Formula  Symmetry  System  Theory  Remark  Result
RhCoZnGa  F-43m  point defect Pb_Ga, 1 in 8  DFT-r2SCAN  -  lattice parameter along the a axis 5.892 Å; average distance from the dopant site to its 8 nearest neighbors 2.628 Å; change in average atomic volume 2.441 %
Pb4SnSe3Te2  I4mm  -  DFT-PBEsol  -  average volume per atom 30.1 Å^3/atom
Ti2SiWC4  Cm  -  PET-MAD-S 1.6 (machine-learned potential)  -  average volume per atom 12.3 Å^3/atom
HfTiNbMn3  I4/mmm  -  PET-OMat-S (machine-learned potential)  -  average volume per atom 14.5 Å^3/atom
Ta3In  Pm-3n  neutral point defect V_Ta, 32-atom cell  rev-vdW-DF2  -  density of states within about 0.4 eV of the Fermi energy 1.118 states/eV per atom
LiH3Si2O6  Fdd2  -  DFT-PBEsol  -  static relative permittivity 6.2
CaHf4Zn5  P4/mmm  -  DFT-HSE06  doubtful: it includes the strain energy of another functional's geometry  formation enthalpy -0.16 eV per atom
Pd2Cu  I4/mmm  Zn substituting for Cu, 1 in 9  DFT-PBEsol  doubtful  density of states within about 0.4 eV of the Fermi energy 1.062 states/eV per atom